## grain boundary diffusion of O along the Σ5 (210)[001] symmetric tilt grain boundary in fcc Au
RPBE results
remark: the same calculation in r2SCAN missed its lab check
O interstitial migration barrier along [001]: 0.26 eV
O interstitial migration barrier along [1-20]: 0.34 eV

## O diffusion along the Σ9 (114)[1-10] STGB in fcc Ir
PBEsol results
remark: the same calculation in r2SCAN missed its lab check
O interstitial migration barrier along [1-10]: 0.39 eV
O interstitial migration barrier along [22-1]: 2.59 eV

## oxygen diffusion along the CSL heterointerface of W(110) and N-terminated TiN(111), lattices matched 14:13 by surface cells, in-plane rotation 0.8°, TiN lattice strained to fit by 0.8% and -2.2%
r2SCAN results
remark: this method missed its lab check; an idealized interface
O interstitial migration barrier along [-111]: 1.73 eV
O interstitial migration barrier along [1-12]: 1.73 eV

## O diffusion along the coincidence interface of Cu(111) with O-terminated α-quartz SiO2(0001), lattices matched 4:1 by surface cells, in-plane rotation 0°, SiO2 lattice strained to fit by 2.8% and 2.8%
r2SCAN results
remark: this method missed its lab check; an idealized interface
O interstitial migration barrier along [-101]: 1.04 eV